First-principles data

ZnAl4As4S (space group R3m, No. 160), on the lattice of ZnGa4As4S by DFT (r2SCAN) -> mean nearest-neighbour (NN) spacing 2.400 Å, average of the 4 shortest interatomic distances from the Al site 2.434 Å
orthorhombic HgO, +3.38% shear strain between [100] and [001] by HSE06+D3 (remark: doubtful: two programs disagree under rVV10) -> mean nearest-neighbour (NN) spacing 2.027 Å, shortest Hg–neighbor distance in the first coordination shell 2.024 Å, maximum distance from Hg to its first-shell neighbors 2.037 Å
MgZn3TeSe3 (space group Pm), on the lattice of CdZn3TeSe3 by hybrid DFT (HSE06) -> mean nearest-neighbour (NN) spacing 2.528 Å, average of the 4 shortest interatomic distances from the Mg site 2.628 Å
SrZn2As2 (space group P-3m1, No. 164), on the lattice of SrZn2P2 by DFT (PBEsol) -> mean nearest-neighbour (NN) spacing 2.561 Å, average of the 4 shortest interatomic distances from the As site 2.474 Å
AlPGeS (space group P3m1, No. 156), on the lattice of AlPSiS by HSE06+D3 -> mean nearest-neighbour (NN) spacing 2.298 Å, average of the 4 shortest interatomic distances from the Ge site 2.351 Å
LiRhS2 (space group P-3m1), +3% shear strain between [0001] and [1-100] by DFT (r2SCAN) -> mean nearest-neighbour (NN) spacing 2.439 Å, shortest Rh–neighbor distance in the first coordination shell 2.386 Å, maximum distance from Rh to its first-shell neighbors 2.397 Å
Ge2STe (space group Cm), +1% biaxial strain in the (001) plane, other dimensions held by DFT (PBEsol) -> mean nearest-neighbour (NN) spacing 2.590 Å, shortest Te–neighbor distance in the first coordination shell 2.798 Å, maximum distance from Te to its first-shell neighbors 3.159 Å
LaLu3Se4F4 (space group Imm2), on the lattice of LaLu3S4F4 by DFT (r2SCAN) -> mean nearest-neighbour (NN) spacing 2.456 Å, average of the 12 shortest interatomic distances from the Se site 2.959 Å
Rb2PdCl4 (space group P4/mmm), on the lattice of K2PdCl4 by DFT (PBEsol) -> mean nearest-neighbour (NN) spacing 2.552 Å, average of the 8 shortest interatomic distances from the Rb site 3.194 Å
YSc2InN (space group P4/mmm, No. 123), +1.5% uniaxial strain along [110], other dimensions held by DFT (r2SCAN) -> mean nearest-neighbour (NN) spacing 2.473 Å, shortest N–neighbor distance in the first coordination shell 2.268 Å, maximum distance from N to its first-shell neighbors 2.375 Å
Ga5P3As2 (space group I-4m2), on the lattice of In5P3As2 by DFT (r2SCAN) -> mean nearest-neighbour (NN) spacing 2.582 Å, average of the 4 shortest interatomic distances from the Ga site 2.593 Å
WZrSi2 (space group P21/m, No. 11), on the lattice of WTiSi2 by DFT (r2SCAN) -> mean nearest-neighbour (NN) spacing 2.506 Å, average of the 7 shortest interatomic distances from the Zr site 2.617 Å
rocksalt CaO (space group Fm-3m, No. 225), -3% biaxial strain in the (111) plane, other dimensions held by DFT (r2SCAN) -> mean nearest-neighbour (NN) spacing 2.357 Å, shortest Ca–neighbor distance in the first coordination shell 2.357 Å, maximum distance from Ca to its first-shell neighbors 2.357 Å
fluorite-type LuH2, +4.5% shear strain between [001] and [110] by DFT (r2SCAN) -> mean nearest-neighbour (NN) spacing 2.140 Å, shortest Lu–neighbor distance in the first coordination shell 2.140 Å, maximum distance from Lu to its first-shell neighbors 2.186 Å
Ti2InAlC (space group P4/mmm, No. 123), on the lattice of Sc2InAlC by DFT (r2SCAN) -> mean nearest-neighbour (NN) spacing 2.333 Å, average of the 2 shortest interatomic distances from the Ti site 2.304 Å
In2Al3As3P2 (space group R3m), +1% biaxial strain in the (0001) plane, other dimensions held by DFT (r2SCAN) -> mean nearest-neighbour (NN) spacing 2.449 Å, shortest As–neighbor distance in the first coordination shell 2.470 Å, maximum distance from As to its first-shell neighbors 2.651 Å
RbIO3 (space group Pmn21, No. 31), on the lattice of CsIO3 by DFT (PBEsol) -> mean nearest-neighbour (NN) spacing 2.080 Å, average of the 12 shortest interatomic distances from the Rb site 3.287 Å
AuZn3 (space group P63/mmc), on the lattice of PdZn3 by DFT (r2SCAN) -> mean nearest-neighbour (NN) spacing 2.679 Å, average of the 12 shortest interatomic distances from the Au site 2.702 Å
IrAuCu2 (space group R3m, No. 160), on the lattice of NiAuCu2 by DFT (r2SCAN) -> mean nearest-neighbour (NN) spacing 2.497 Å, average of the 12 shortest interatomic distances from the Ir site 2.688 Å
Cs5K3S2Se2 (space group Cm), +2.4% uniaxial strain along [100], other dimensions held by DFT (r2SCAN) -> mean nearest-neighbour (NN) spacing 3.447 Å, shortest S–neighbor distance in the first coordination shell 3.333 Å, maximum distance from S to its first-shell neighbors 3.624 Å
rhombohedral Sb (space group R-3m), +2.25% shear strain between [1-100] and [0001] by DFT (r2SCAN) -> mean nearest-neighbour (NN) spacing 2.915 Å, shortest Sb–neighbor distance in the first coordination shell 2.915 Å, maximum distance from Sb to its first-shell neighbors 2.925 Å
Cs2AgRhCl6 (space group P-3m1, No. 164), +2% biaxial strain in the (10-10) plane, other dimensions held by DFT (r2SCAN) -> mean nearest-neighbour (NN) spacing 2.659 Å, shortest Cs–neighbor distance in the first coordination shell 3.614 Å, maximum distance from Cs to its first-shell neighbors 3.683 Å
Ti3S4Se2 (space group P3m1, No. 156), on the lattice of Hf3S4Se2 by r²SCAN+D3(BJ) -> mean nearest-neighbour (NN) spacing 2.501 Å, average of the 6 shortest interatomic distances from the Ti site 2.518 Å
ZnCdSn2P2As2 (space group C2, No. 5), +3% uniaxial strain along [001], other dimensions held by DFT (r2SCAN) -> mean nearest-neighbour (NN) spacing 2.503 Å, shortest Sn–neighbor distance in the first coordination shell 2.557 Å, maximum distance from Sn to its first-shell neighbors 2.634 Å